Relaxed structures from a DFT study of these cases:
- N on O's site with added H near the interface of amorphous HfO2 on amorphous In2O3
- N on O's site near the interface of amorphous HfO2 on amorphous In2O3

They can include metastable forms and reference structures, such as a clean host or a free molecule. Learned potentials proposed many of the starting structures, and made any amorphous part.

A periodic cell (HHf40In52NO157, charge +5, net moment 1 μB), relaxed in r2SCAN:
251
Lattice="11 0 0 0 11 0 0 0 26.2338" pbc="T T T"
O 7.661 3.667 0.063
O 4.181 6.232 0.347
Hf 5.93 5.215 0.363
In 2.094 5.498 0.394
O 9.634 7.079 0.442
Hf 7.751 8.08 0.352
O 5.783 9.318 0.418
O 10.71 4.453 0.498
O 0.998 0.836 0.632
In 9.722 0.132 0.693
O 7.648 0.884 0.748
O 2.596 3.562 1.068
In 3.974 8.13 1.108
O 2.439 9.569 1.179
In 5.7 0.257 1.491
In 0.628 2.826 1.59
O 7.173 6.575 1.588
O 3.761 1.234 1.685
In 0.41 8.406 1.727
O 8.578 9.434 1.667
O 1.994 6.981 1.943
In 7.928 2.67 2.048
O 9.85 1.787 2.082
In 9.847 5.555 2.096
O 5.453 4.641 2.231
In 2.13 0.192 2.526
O 6.039 2.09 2.622
In 4.068 3.168 2.756
O 0.591 4.565 3.035
O 4.58 7.651 3.093
O 8.415 4.421 3.165
O 0.44 10.047 3.224
O 10.605 7.159 3.29
In 6.162 6.277 3.362
O 1.247 1.861 3.5
In 7.712 9.677 3.529
O 5.69 10.319 3.497
In 1.819 6.236 3.835
O 8.125 0.805 3.904
In 10.217 0.987 4.092
O 3.18 4.555 4.327
O 7.359 7.721 4.422
In 6.178 1.196 4.554
In 4.307 8.98 4.642
O 4.294 2.215 4.672
O 2.871 10.576 4.665
In 1.19 3.558 4.835
O 9.266 9.619 4.877
In 9.499 7.587 4.971
O 6.258 5.313 5.227
O 2.409 7.865 5.163
O 10.145 2.87 5.271
In 8.386 4.062 5.265
In 1.032 9.586 5.257
In 4.77 3.971 5.845
O 1.047 5.597 5.774
O 6.829 2.806 5.882
O 10.915 0.301 6.011
O 8.946 5.946 6.052
In 3.339 1.071 6.159
O 5.518 0.181 6.391
In 6.701 6.949 6.46
O 4.861 8.124 6.496
O 1.739 2.525 6.639
O 10.864 8.532 6.68
In 2.76 6.642 6.915
In 9.202 10.117 6.921
In 10.678 2.019 7.282
In 10.606 5.574 7.327
O 7.578 8.732 7.267
O 4.379 2.472 7.461
O 4.257 5.279 7.484
In 6.573 1.732 7.654
N 2.656 10.562 7.726
O 8.736 0.992 7.811
O 9.638 3.78 7.804
In 5.566 9.693 7.901
O 1.423 10.71 8.226
O 1.561 5.123 8.292
O 7.242 5.93 8.362
In 2.76 3.415 8.467
O 2.158 7.74 8.643
O 3.549 10.499 8.721
In 0.33 8.853 8.846
O 10.249 6.977 8.88
In 8.091 7.746 9.139
O 6.64 3.164 9.226
O 9.351 9.617 9.158
O 6.33 0.359 9.263
In 5.576 5.092 9.288
O 1.247 2.189 9.419
H 2.784 7.764 9.406
O 5.898 8.336 9.376
In 8.593 3.969 9.618
In 8.343 0.303 10.042
In 0.929 5.935 10.05
O 4.089 3.836 10.136
In 2.044 0.447 10.358
O 10.306 4.711 10.528
O 9.285 2.063 10.646
In 5.401 2.014 10.687
O 1.022 9.701 10.741
In 0.235 2.941 11.136
O 3.211 7.282 11.102
O 7.852 7.572 11.193
In 5.212 8.06 11.234
O 5.562 5.985 11.289
O 3.649 1.189 11.415
O 7.637 4.327 11.482
O 0.297 7.129 11.592
O 1.684 4.673 11.666
O 6.857 1.115 11.937
In 3.702 5.2 11.959
O 8.866 10.278 11.958
In 9.567 8.267 12.059
In 1.82 8.413 12.197
O 1.012 1.299 12.328
In 8.228 2.68 12.552
In 7.398 6.019 12.612
In 10.934 5.44 12.947
O 10.246 3.511 13.014
O 4.543 3.538 13.06
O 5.771 8.791 13.073
In 10.457 0.006 13.179
In 2.95 2.196 13.195
In 7.13 10.379 13.271
O 0.073 9.026 13.422
O 9.282 6.712 13.472
O 3.143 8.979 13.62
O 9.172 1.46 14.028
O 3.842 5.984 14.044
O 7.144 3.394 14.287
O 1.621 3.629 14.253
O 6.434 6.073 14.46
O 3.644 0.908 14.651
Hf 0.026 2.547 14.748
O 0.687 6.308 14.701
O 8.692 9.221 14.679
Hf 5.352 4.24 14.838
Hf 4.53 7.961 14.771
In 2.23 10.352 14.927
O 0.511 0.515 14.983
O 6.832 0.332 15.118
Hf 10.388 7.976 15.225
Hf 2.356 5.407 15.483
Hf 7.891 2.138 15.732
O 9.617 3.553 15.743
O 1.197 8.715 15.741
O 6.2 8.406 15.779
O 3.582 3.803 15.927
O 3.85 9.634 16.148
Hf 4.889 0.549 16.267
O 9.174 6.442 16.275
O 3.335 7.061 16.281
O 5.868 2.51 16.356
Hf 7.144 6.792 16.439
Hf 8.056 9.978 16.483
O 9.133 0.745 16.609
O 0.829 2.316 16.691
O 5.744 5.279 16.677
O 10.012 9.269 16.921
O 1.68 4.965 17.34
Hf 9.337 4.68 17.38
Hf 2.29 8.425 17.414
Hf 0.03 0.674 17.533
O 6.271 10.668 17.487
O 8.01 3.147 17.585
O 3.612 1.11 17.666
Hf 2.529 3.054 17.69
O 7.781 8.299 17.743
O 1.499 10.324 17.877
Hf 6.208 3.925 18.044
O 0.643 7.404 18.121
O 7.607 5.572 18.272
O 4.356 3.403 18.578
O 10.576 4.39 18.843
Hf 9.934 8.542 18.871
O 8.497 10.28 18.87
O 1.461 1.586 19.025
O 10.032 1.499 19.114
O 3.165 8.993 19.211
Hf 6.57 9.616 19.155
Hf 2.904 0.078 19.412
Hf 1.183 5.757 19.371
O 5.819 7.793 19.384
O 3.109 6.244 19.52
O 2.101 3.83 19.653
O 9.015 7.15 19.936
O 4.968 10.677 19.927
O 6.125 4.368 20.125
Hf 0.208 2.859 20.19
Hf 7.114 6.331 20.244
O 10.524 9.844 20.276
Hf 8.918 0.504 20.505
Hf 4.006 7.604 20.51
Hf 4.089 3.59 20.559
O 0.466 7.351 20.635
O 7.21 1.727 20.677
O 3.662 1.627 20.845
O 7.189 10.164 21.116
O 0.268 4.828 21.231
O 8.42 5.052 21.299
O 1.931 10.674 21.257
O 9.567 2.396 21.446
O 5.455 6.57 21.475
Hf 5.625 0.701 21.567
Hf 0.836 9.018 21.749
Hf 7.443 3.434 21.891
Hf 9.889 6.449 21.853
O 1.088 2.371 22.017
O 3.187 4.639 21.997
O 2.761 8.027 22.047
O 7.783 7.497 22.057
O 5.376 2.787 22.21
O 9.343 0.013 22.447
O 10.011 8.415 22.67
Hf 2.507 1.009 22.821
O 4.274 10.846 22.787
Hf 8.072 9.437 22.944
Hf 1.339 4.349 23.015
O 0.709 6.396 23.21
Hf 10.25 1.672 23.345
O 6.45 4.753 23.254
Hf 6.379 6.791 23.397
O 6.806 0.311 23.586
O 8.262 2.872 23.668
Hf 4.442 4.331 23.651
O 6.149 8.83 23.655
O 2.981 2.76 23.836
O 4.455 6.411 23.82
O 0.842 0.505 23.881
O 9.301 6.135 23.931
O 1.133 8.948 23.865
Hf 2.588 7.262 23.991
O 10.87 3.5 24.089
O 2.507 5.14 24.537
Hf 5.01 10.229 24.597
Hf 10.475 7.712 24.728
O 8.606 8.828 24.85
O 3.152 0.391 24.893
O 9.313 1.075 25.083
Hf 7.353 1.673 25.098
In 9.287 4.443 25.12
O 3.469 8.85 25.059
O 6.834 6.604 25.379
O 4.995 3.723 25.517
Hf 1.674 10.173 25.477
O 5.449 0.985 25.673
O 1.263 7.217 25.681
In 3.535 2.173 25.927
O 10.844 9.459 26.22

A periodic cell (HHf40In52NO157, charge +5, net moment 1 μB), relaxed in r2SCAN:
251
Lattice="11 0 0 0 11 0 0 0 26.2338" pbc="T T T"
O 7.638 3.732 0.043
O 10.78 9.406 0.015
O 9.46 6.913 0.279
Hf 7.73 8.035 0.337
Hf 5.832 5.25 0.365
In 1.967 5.442 0.398
O 4.068 6.209 0.37
O 5.676 9.32 0.381
O 10.755 4.412 0.469
In 9.648 0.11 0.663
O 0.939 0.776 0.668
O 7.628 0.929 0.713
O 2.611 3.511 1.055
In 3.924 8.127 1.085
O 2.379 9.538 1.204
In 5.758 0.217 1.494
In 0.641 2.765 1.589
O 6.89 6.717 1.621
O 8.479 9.436 1.639
O 3.799 1.186 1.687
In 0.391 8.444 1.792
O 1.829 6.922 1.947
In 7.908 2.789 1.971
O 9.781 1.78 2.069
In 9.954 5.5 2.106
O 5.404 4.582 2.239
In 2.178 0.156 2.565
O 6.142 2.034 2.678
In 4.087 3.061 2.765
O 0.721 4.561 2.946
O 8.409 4.481 3.139
O 10.21 7.283 3.06
O 4.211 7.459 3.162
O 0.457 10.038 3.307
In 6.001 6.245 3.401
O 5.715 10.267 3.423
O 1.277 1.839 3.495
In 7.777 9.414 3.602
In 2.333 6.288 3.815
In 10.225 0.904 3.972
O 8.201 0.415 4.229
O 3.202 4.497 4.45
In 6.244 1.075 4.562
O 6.581 7.935 4.55
O 4.338 2.165 4.661
In 4.535 8.918 4.701
O 2.97 10.512 4.683
In 1.091 3.636 4.798
O 10.053 2.828 5.025
O 9.21 9.022 4.995
In 10.21 7.244 5.124
O 6.292 5.295 5.244
In 8.358 4.134 5.289
O 2.433 7.782 5.321
In 1.169 9.605 5.331
O 0.536 5.628 5.579
O 6.838 2.754 5.843
O 10.831 0.209 5.909
In 4.852 3.936 5.855
In 3.312 1.09 6.134
O 8.816 6.052 6.085
O 5.473 0.123 6.407
In 6.84 6.964 6.468
O 1.584 2.531 6.649
O 4.79 8.106 6.699
O 0.048 8.601 6.773
In 9.188 9.965 6.84
In 10.39 1.979 6.948
In 3.012 6.962 7.254
O 4.373 2.463 7.413
O 7.503 8.754 7.394
O 9.357 3.727 7.477
In 10.579 5.459 7.517
In 6.579 1.686 7.618
O 4.38 5.272 7.574
O 8.671 0.887 7.712
N 2.572 10.666 7.787
In 5.557 9.675 8.002
O 1.702 5.275 8.075
In 2.947 3.648 8.372
O 1.37 10.852 8.361
O 7.357 5.881 8.472
H 1.295 1.817 8.688
O 3.513 10.567 8.734
O 10.187 7.028 8.883
O 2.108 7.775 8.938
In 0.355 8.877 8.913
O 6.666 3.119 9.224
In 8.114 7.75 9.218
O 9.379 9.636 9.161
O 6.325 0.352 9.268
In 5.671 5.107 9.379
O 1.7 2.221 9.473
In 8.618 3.982 9.473
O 5.871 8.295 9.48
O 10.632 4.542 9.746
In 8.373 0.302 10.01
In 1.187 6.096 9.976
O 4.152 3.84 10.173
In 2.242 0.338 10.501
O 9.389 2.069 10.532
In 5.448 1.976 10.661
O 0.968 9.783 10.936
In 0.302 3.045 11.017
O 7.85 7.613 11.283
In 5.212 8.002 11.341
O 7.938 4.423 11.403
O 5.648 5.925 11.395
O 3.251 7.158 11.404
O 3.813 1.102 11.54
O 1.691 4.699 11.579
O 0.278 7.07 11.577
O 6.964 1.123 11.877
O 8.914 10.276 11.948
In 3.74 5.165 12.023
O 1.126 1.423 12.139
In 9.595 8.25 12.107
In 1.799 8.359 12.272
In 8.306 2.697 12.467
In 7.497 5.995 12.652
In 10.614 0.053 12.928
O 10.314 3.568 12.874
In 0.082 5.462 13.03
O 4.545 3.531 13.1
O 5.782 8.823 13.147
In 2.966 2.196 13.224
In 7.192 10.381 13.264
O 9.375 6.684 13.522
O 0.058 9.032 13.459
O 3.143 9.021 13.643
O 9.259 1.485 13.936
O 7.16 3.371 14.191
O 1.611 3.712 14.222
O 3.969 5.967 14.154
O 6.604 6.004 14.518
O 0.642 0.599 14.687
O 3.685 0.934 14.674
Hf 0.034 2.566 14.699
O 0.796 6.394 14.728
O 8.662 9.148 14.738
Hf 4.515 8.021 14.823
Hf 5.39 4.253 14.852
In 2.261 10.386 14.956
O 6.875 0.347 15.103
Hf 10.405 8.01 15.256
Hf 2.415 5.425 15.533
Hf 7.918 2.162 15.659
O 9.635 3.59 15.688
O 6.173 8.389 15.839
O 1.201 8.788 15.774
O 3.578 3.78 15.936
O 3.87 9.665 16.175
Hf 4.907 0.588 16.28
O 5.889 2.542 16.31
O 9.227 6.47 16.317
O 3.32 7.1 16.33
Hf 7.168 6.796 16.44
O 9.179 0.785 16.544
Hf 8.077 10.014 16.493
O 0.834 2.23 16.637
O 5.726 5.302 16.694
O 10.047 9.366 16.953
O 1.665 4.948 17.344
Hf 9.348 4.687 17.358
Hf 2.268 8.45 17.449
O 8.01 3.162 17.524
O 6.288 10.697 17.481
Hf 10.993 0.667 17.598
O 3.616 1.122 17.677
Hf 2.516 3.038 17.682
O 7.822 8.326 17.751
O 1.51 10.355 17.901
Hf 6.21 3.934 18.037
O 0.622 7.413 18.109
O 7.615 5.574 18.264
O 4.347 3.411 18.562
O 10.57 4.39 18.832
Hf 9.912 8.554 18.868
O 8.484 10.328 18.862
O 1.434 1.603 19.03
O 9.999 1.536 19.124
Hf 6.561 9.637 19.15
O 3.147 9.015 19.241
Hf 2.893 0.095 19.429
Hf 1.169 5.764 19.367
O 5.803 7.815 19.383
O 3.086 6.271 19.508
O 2.093 3.838 19.649
O 8.988 7.167 19.935
O 4.958 10.695 19.922
O 6.107 4.381 20.109
Hf 0.192 2.879 20.199
Hf 7.088 6.348 20.233
O 10.508 9.865 20.262
Hf 8.886 0.529 20.515
Hf 4.071 3.599 20.547
Hf 3.982 7.617 20.522
O 0.444 7.366 20.618
O 7.181 1.744 20.672
O 3.638 1.64 20.844
O 7.171 10.183 21.103
O 0.252 4.84 21.213
O 8.398 5.061 21.271
O 1.902 10.687 21.267
O 9.541 2.416 21.445
O 5.421 6.566 21.467
Hf 5.598 0.714 21.577
Hf 0.807 9.026 21.747
Hf 9.857 6.458 21.826
Hf 7.419 3.453 21.881
O 1.059 2.381 22.029
O 3.159 4.639 21.989
O 7.734 7.516 22.034
O 2.727 8.029 22.055
O 5.353 2.796 22.202
O 9.32 0.027 22.445
O 9.973 8.425 22.648
Hf 2.473 1.011 22.838
O 4.239 10.864 22.796
Hf 8.038 9.449 22.931
Hf 1.306 4.359 23.01
O 6.416 4.766 23.226
O 0.667 6.399 23.196
Hf 10.216 1.698 23.346
Hf 6.343 6.798 23.384
O 6.777 0.319 23.564
Hf 4.412 4.336 23.639
O 6.102 8.838 23.638
O 8.229 2.887 23.655
O 2.976 2.751 23.837
O 4.416 6.414 23.825
O 0.806 0.524 23.905
O 9.236 6.148 23.859
O 1.083 8.956 23.868
Hf 2.537 7.254 24.003
O 10.817 3.537 24.075
O 2.466 5.132 24.535
Hf 4.965 10.215 24.613
Hf 10.413 7.706 24.709
O 8.555 8.854 24.833
O 3.109 0.373 24.921
O 9.278 1.078 25.063
Hf 7.319 1.686 25.059
In 9.264 4.528 25.137
O 3.404 8.84 25.072
O 6.766 6.589 25.37
O 4.989 3.731 25.501
Hf 1.611 10.17 25.488
O 5.43 0.984 25.657
O 1.189 7.188 25.668
In 3.556 2.161 25.919

A periodic cell (HHf40In52NO157, charge +5, net moment 1 μB), relaxed in r2SCAN:
251
Lattice="11 0 0 0 11 0 0 0 26.2338" pbc="T T T"
Hf 5.995 5.15 0.314
O 4.313 6.25 0.313
Hf 7.814 8.025 0.334
In 2.344 5.504 0.373
O 9.689 7.03 0.362
O 5.848 9.298 0.4
O 1.023 0.846 0.619
In 9.746 0.07 0.68
O 7.734 0.87 0.705
O 10.037 4.033 0.709
O 2.561 3.526 1.029
In 4.095 8.14 1.09
O 2.535 9.57 1.125
In 5.895 0.19 1.554
In 0.58 2.795 1.575
O 7.401 6.372 1.56
O 3.925 1.225 1.716
In 0.551 8.326 1.659
O 8.566 9.389 1.685
In 8.048 2.795 1.898
O 2.205 6.979 1.908
In 9.723 5.565 2.117
O 9.799 1.606 2.208
O 5.515 4.488 2.176
In 2.21 0.183 2.459
O 6.383 1.918 2.796
In 4.17 3.044 2.814
O 0.608 4.528 2.917
O 4.822 7.511 2.993
O 0.518 10.01 3.104
O 10.724 7.077 3.163
O 8.381 4.363 3.311
O 1.34 1.845 3.446
In 6.363 6.032 3.363
O 5.949 10.172 3.53
In 1.996 6.12 3.731
In 7.989 9.306 3.662
In 10.347 0.897 4.072
O 3.172 4.423 4.297
O 7.487 7.452 4.415
In 4.436 8.88 4.468
O 2.999 10.491 4.523
In 6.34 1.009 4.694
O 4.455 2.174 4.71
O 8.332 0.184 4.771
In 1.119 3.531 4.782
O 9.677 8.978 4.91
O 2.612 7.738 5.035
In 1.155 9.464 5.094
In 10.248 7.054 5.214
O 10.196 2.708 5.253
O 6.334 5.117 5.295
In 8.38 3.791 5.42
O 0.84 5.609 5.584
O 0.093 0.133 5.857
In 4.668 4.04 5.886
In 3.334 1.016 6.043
O 6.893 2.524 6.089
O 9.023 5.698 6.151
O 5.21 8.033 6.317
In 7.128 6.788 6.382
O 5.395 0.07 6.45
In 9.146 10.134 6.536
O 1.752 2.471 6.574
H 4.65 7.274 6.622
O 0.488 8.265 6.687
In 2.169 6.725 6.99
In 10.867 1.773 7.329
O 4.108 5.654 7.263
O 4.251 2.554 7.431
O 7.741 8.669 7.353
O 9.312 3.304 7.695
N 2.801 10.524 7.684
In 6.166 1.665 7.85
In 10.333 5.101 7.752
In 5.725 9.544 7.909
O 9.581 0.349 8.126
O 1.398 4.986 8.163
O 1.57 10.714 8.159
O 7.253 5.818 8.388
In 2.679 3.406 8.518
O 10.178 6.949 8.687
O 3.697 10.582 8.693
In 0.375 8.876 8.845
O 2.009 7.565 8.9
O 6.734 0.033 9.04
In 5.279 5.684 9.156
In 8.214 7.588 9.182
O 5.539 7.945 9.211
O 6.386 3.099 9.315
O 1.186 2.165 9.416
In 8.338 3.794 9.585
O 9.5 9.213 9.849
In 8.601 0.15 10.019
O 3.93 4.268 10.024
O 10.27 4.604 10.004
In 0.997 6.051 9.991
In 2.228 0.48 10.232
O 9.196 2.047 10.695
O 1.09 9.898 10.723
In 5.288 2.77 11.105
In 0.135 2.985 11.13
O 7.614 7.667 11.193
In 5.229 8.095 11.238
O 3.526 1.585 11.345
O 5.503 6.013 11.353
O 3.224 7.382 11.412
O 7.501 4.317 11.469
O 0.205 7.194 11.529
O 1.548 4.75 11.615
In 9.456 8.422 11.919
O 6.579 1.4 12.046
In 3.56 5.407 12.018
O 8.624 10.435 12.112
In 1.724 8.558 12.163
In 8.182 2.721 12.562
In 7.37 6.056 12.591
O 0.809 1.62 12.745
O 10.116 3.734 12.93
O 4.473 3.671 12.97
In 10.928 5.609 12.975
O 5.618 8.962 13.058
In 2.813 2.349 13.218
In 6.782 10.656 13.172
O 9.219 6.856 13.393
O 10.991 9.069 13.378
O 3.019 9.134 13.649
In 10.076 10.899 13.62
O 9.115 1.648 14.096
O 3.853 6.059 14.128
O 1.542 3.892 14.245
O 7.041 3.462 14.286
O 6.476 6.115 14.47
Hf 0.01 2.66 14.643
O 3.576 1.056 14.653
O 0.653 6.438 14.738
O 8.75 9.404 14.709
Hf 5.306 4.375 14.846
Hf 4.422 8.14 14.778
In 2.145 10.505 14.926
O 6.77 0.436 15.122
O 0.369 0.57 15.18
Hf 10.346 8.055 15.228
Hf 2.319 5.513 15.517
O 9.583 3.668 15.708
O 6.161 8.499 15.727
O 1.129 8.839 15.74
Hf 7.852 2.261 15.752
O 3.528 3.877 15.897
O 3.798 9.767 16.129
Hf 4.846 0.66 16.268
O 9.125 6.547 16.256
O 3.28 7.2 16.298
O 5.832 2.604 16.402
Hf 7.083 6.874 16.41
Hf 7.991 10.074 16.491
O 9.043 0.831 16.629
O 0.809 2.461 16.631
O 5.676 5.37 16.674
O 9.966 9.361 16.94
Hf 9.319 4.776 17.354
O 1.675 5.069 17.374
Hf 2.205 8.527 17.413
Hf 0.007 0.781 17.454
O 6.198 10.736 17.49
O 7.997 3.255 17.593
O 3.582 1.204 17.682
Hf 2.486 3.132 17.683
O 7.722 8.379 17.727
O 1.458 10.424 17.875
Hf 6.174 4.01 18.037
O 0.595 7.481 18.136
O 7.562 5.661 18.244
O 4.313 3.515 18.563
O 10.551 4.46 18.831
Hf 9.871 8.616 18.85
O 8.441 10.345 18.863
O 1.42 1.671 18.981
O 9.999 1.552 19.093
Hf 6.524 9.672 19.147
O 3.117 9.052 19.205
Hf 2.86 0.144 19.401
Hf 1.163 5.817 19.38
O 5.791 7.842 19.377
O 3.095 6.28 19.552
O 2.065 3.885 19.662
O 9.007 7.181 19.915
O 4.925 10.719 19.931
O 6.11 4.411 20.122
Hf 0.167 2.916 20.169
Hf 7.099 6.379 20.225
O 10.478 9.878 20.281
Hf 8.906 0.547 20.487
Hf 4.055 3.646 20.542
Hf 3.99 7.663 20.497
O 7.19 1.76 20.664
O 0.468 7.382 20.665
O 3.628 1.682 20.835
O 7.163 10.192 21.114
O 0.235 4.862 21.243
O 1.899 10.724 21.235
O 8.396 5.088 21.279
O 9.545 2.436 21.436
O 5.445 6.615 21.469
Hf 5.61 0.734 21.557
Hf 0.812 9.063 21.744
Hf 9.871 6.48 21.835
Hf 7.432 3.464 21.869
O 1.052 2.402 22.012
O 3.16 4.68 21.991
O 7.778 7.531 22.041
O 2.749 8.076 22.04
O 5.361 2.825 22.195
O 9.335 0.048 22.437
O 10.004 8.439 22.672
Hf 2.509 1.05 22.802
O 4.266 10.874 22.78
Hf 8.075 9.457 22.932
Hf 1.319 4.365 23.018
O 0.692 6.412 23.234
Hf 10.265 1.694 23.326
O 6.458 4.767 23.272
Hf 6.376 6.81 23.38
O 6.793 0.317 23.554
O 8.271 2.866 23.641
Hf 4.431 4.346 23.622
O 6.167 8.842 23.664
O 2.966 2.781 23.812
O 4.455 6.436 23.799
O 0.858 0.506 23.857
O 9.276 6.132 23.899
O 1.133 8.943 23.869
Hf 2.592 7.282 23.96
O 10.875 3.523 24.139
O 2.52 5.162 24.514
Hf 5.024 10.249 24.59
Hf 10.5 7.686 24.718
O 3.174 0.418 24.893
O 8.623 8.829 24.86
O 3.484 8.865 25.016
O 9.358 1.062 25.062
Hf 7.383 1.629 25.067
In 9.185 4.424 25.054
O 6.843 6.605 25.374
Hf 1.699 10.184 25.444
O 4.905 3.759 25.499
O 5.496 0.961 25.706
O 1.294 7.175 25.71
In 3.573 2.16 25.942
O 7.479 3.582 26.167
O 10.893 9.435 26.217

A periodic cell (HHf40In52NO157, charge +5, net moment 1 μB), relaxed in r2SCAN:
251
Lattice="11 0 0 0 11 0 0 0 26.2338" pbc="T T T"
Hf 5.984 5.139 0.307
O 4.316 6.268 0.294
O 9.682 7.014 0.346
Hf 7.802 8.017 0.321
In 2.36 5.503 0.379
O 5.844 9.292 0.382
O 1.031 0.835 0.603
In 9.735 0.045 0.676
O 7.724 0.857 0.698
O 9.998 3.995 0.698
O 2.544 3.521 1.026
In 4.112 8.134 1.135
O 2.547 9.56 1.113
In 5.879 0.195 1.548
O 7.408 6.349 1.539
In 0.561 2.77 1.559
In 0.576 8.304 1.627
O 3.911 1.228 1.708
O 8.55 9.374 1.669
In 8.046 2.779 1.888
O 2.229 6.963 1.929
In 9.694 5.553 2.083
O 9.79 1.577 2.2
O 5.479 4.494 2.16
In 2.219 0.168 2.461
O 6.367 1.932 2.782
In 4.114 3.067 2.802
O 0.559 4.501 2.893
O 4.894 7.541 3.006
O 10.738 7.055 3.138
O 0.519 9.997 3.057
O 8.354 4.361 3.298
O 1.319 1.824 3.432
In 6.378 6.018 3.35
O 5.929 10.179 3.507
In 7.929 9.315 3.639
In 1.883 6.094 3.74
In 10.339 0.869 4.067
O 3.113 4.412 4.297
O 7.634 7.388 4.381
O 2.974 10.444 4.534
In 4.44 8.829 4.553
In 6.288 1.017 4.674
O 4.389 2.143 4.681
O 8.29 0.22 4.759
In 1.081 3.51 4.771
O 9.675 9.058 4.829
O 2.563 7.689 5.021
In 1.109 9.412 5.037
In 10.032 7.066 5.114
O 10.152 2.679 5.236
O 6.258 5.124 5.264
In 8.339 3.784 5.406
O 0.706 5.571 5.603
O 0.112 0.111 5.865
In 4.672 3.95 5.87
In 3.283 0.973 6.046
O 6.814 2.56 6.079
O 8.905 5.697 6.145
O 5.231 8.079 6.308
O 5.361 0.091 6.426
In 6.96 6.819 6.36
In 9.096 10.175 6.486
O 1.732 2.468 6.553
O 0.394 8.179 6.577
In 2.241 6.715 6.953
In 10.861 1.783 7.321
O 7.803 8.658 7.338
O 3.951 5.332 7.376
O 4.211 2.426 7.454
In 10.359 5.145 7.592
O 9.357 3.334 7.683
N 2.706 10.391 7.714
In 6.149 1.613 7.848
In 5.718 9.482 7.805
O 9.547 0.366 8.1
O 1.355 5.048 8.171
O 1.52 10.608 8.318
In 2.756 3.559 8.438
O 7.21 5.816 8.378
In 0.205 8.785 8.593
O 3.678 10.489 8.645
O 10.097 6.908 8.682
O 1.919 7.633 8.851
O 6.729 10.956 9.013
In 5.26 5.719 9.143
In 8.155 7.593 9.168
O 5.559 7.937 9.216
O 6.433 3.072 9.261
O 1.291 2.239 9.384
In 8.361 3.821 9.54
O 9.59 9.243 9.878
In 8.589 0.149 10.018
In 0.92 6.092 9.964
In 2.46 0.629 10.096
O 3.965 4.305 10.069
O 10.252 4.628 10.058
O 9.238 2.04 10.664
In 5.392 2.893 11.102
In 0.184 3.001 11.086
O 7.615 7.678 11.177
In 5.234 8.13 11.233
O 1.296 10.421 11.317
O 3.703 1.608 11.355
O 7.425 4.269 11.443
O 5.498 6.056 11.388
O 3.213 7.452 11.373
O 0.229 7.282 11.511
O 1.546 4.823 11.603
In 9.438 8.41 11.935
H 1.058 0.128 11.981
O 6.629 1.433 12.007
In 3.551 5.454 12.013
In 1.728 8.557 12.248
O 8.579 10.401 12.159
In 8.248 2.72 12.53
In 7.35 6.034 12.567
O 0.926 1.677 12.702
O 10.153 3.71 12.916
In 10.938 5.603 12.939
O 4.507 3.721 12.983
O 5.611 8.966 13.073
In 6.675 10.713 13.121
In 2.903 2.353 13.205
O 9.208 6.777 13.331
O 10.948 9.037 13.437
O 3.032 9.093 13.718
In 9.878 10.767 13.84
O 9.143 1.645 14.078
O 3.85 6.077 14.125
O 1.576 3.886 14.24
O 7.078 3.462 14.275
O 6.479 6.123 14.471
O 3.621 1.028 14.642
Hf 0.058 2.626 14.605
O 0.672 6.424 14.709
Hf 5.337 4.369 14.847
Hf 4.446 8.103 14.811
O 8.716 9.239 14.803
In 2.171 10.497 14.963
O 6.797 0.404 15.112
O 0.378 0.533 15.134
Hf 10.398 8.002 15.292
Hf 2.332 5.489 15.509
Hf 7.874 2.246 15.732
O 9.63 3.625 15.704
O 6.164 8.478 15.788
O 1.161 8.817 15.769
O 3.554 3.872 15.897
O 3.814 9.754 16.168
Hf 4.866 0.643 16.278
O 9.163 6.507 16.264
O 3.302 7.17 16.323
O 5.851 2.589 16.385
Hf 7.116 6.853 16.412
Hf 7.985 10.042 16.542
O 9.066 0.793 16.584
O 0.856 2.398 16.6
O 5.704 5.358 16.678
O 10.008 9.391 16.978
Hf 9.345 4.732 17.344
O 1.659 5.04 17.357
Hf 2.242 8.501 17.44
Hf 0.021 0.744 17.453
O 6.21 10.723 17.506
O 8.013 3.22 17.579
O 3.601 1.198 17.682
Hf 2.497 3.115 17.677
O 7.766 8.342 17.753
O 1.493 10.41 17.876
Hf 6.194 3.986 18.034
O 0.597 7.459 18.122
O 7.589 5.629 18.243
O 4.326 3.507 18.557
O 10.561 4.428 18.832
Hf 9.889 8.597 18.866
O 8.432 10.337 18.863
O 1.431 1.657 18.977
O 10.011 1.528 19.079
O 3.137 9.043 19.228
Hf 6.52 9.658 19.173
Hf 2.874 0.135 19.406
Hf 1.161 5.798 19.375
O 5.797 7.827 19.382
O 3.087 6.285 19.517
O 2.077 3.874 19.653
O 9.02 7.154 19.922
O 4.936 10.721 19.935
O 6.127 4.387 20.115
Hf 0.179 2.894 20.167
Hf 7.112 6.358 20.216
O 10.479 9.873 20.285
Hf 8.911 0.538 20.485
Hf 4.064 3.631 20.537
Hf 3.993 7.633 20.505
O 7.194 1.748 20.663
O 0.471 7.38 20.651
O 3.629 1.674 20.837
O 7.167 10.181 21.117
O 0.245 4.853 21.235
O 1.901 10.713 21.233
O 8.4 5.074 21.285
O 9.553 2.42 21.425
O 5.451 6.575 21.457
Hf 5.617 0.726 21.571
Hf 0.819 9.052 21.747
Hf 9.877 6.467 21.833
Hf 7.432 3.451 21.867
O 1.055 2.392 22.01
O 3.163 4.672 21.979
O 7.775 7.523 22.03
O 2.749 8.057 22.038
O 5.363 2.813 22.195
O 9.332 0.038 22.435
O 10.004 8.427 22.665
Hf 2.512 1.04 22.8
O 4.264 10.859 22.774
Hf 8.076 9.445 22.929
Hf 1.322 4.354 23.018
O 0.691 6.403 23.233
Hf 10.264 1.682 23.325
O 6.459 4.751 23.276
Hf 6.379 6.796 23.372
O 6.789 0.308 23.545
O 8.274 2.848 23.632
Hf 4.428 4.34 23.617
O 6.166 8.83 23.655
O 0.857 0.493 23.848
O 2.958 2.78 23.804
O 4.455 6.428 23.784
O 9.271 6.122 23.89
O 1.13 8.93 23.866
Hf 2.594 7.276 23.966
O 10.871 3.515 24.131
O 2.519 5.158 24.513
Hf 5.02 10.23 24.591
Hf 10.497 7.676 24.713
O 3.172 0.415 24.88
O 8.623 8.818 24.854
In 9.169 4.411 25.039
O 3.477 8.864 24.998
O 9.356 1.048 25.059
Hf 7.378 1.616 25.064
O 6.84 6.593 25.361
Hf 1.7 10.18 25.44
O 4.881 3.759 25.498
O 5.489 0.955 25.697
O 1.29 7.166 25.722
In 3.561 2.152 25.939
O 7.457 3.566 26.149
O 10.891 9.423 26.203
